DFT results

SevenNet-0 (machine-learned potential) predicts that InCu4Au in F-43m, no. 216 has a cell volume per atom of 14.4 A^3/atom.